Formula & Symmetry & Case & Functional & Result \\
\hline
CdSc2S4 & Fd-3m & at 300 K & r2SCAN & cubic anharmonicity of the forces at classical thermal amplitudes as a percentage of the harmonic term 19; 4ph percentage of the scattering rate of heat-carrying modes 7; coherence contribution to lattice thermal conductivity in percent 5 \\
NiCrO(PO4) & C2/c & - & HSE06 & high-frequency relative permittivity 3.66; refr. index 1.91; birefringence δ 0.081; reflectivity below the band gap 0.098; electronic polarizability 9.59 Å³ per formula unit \\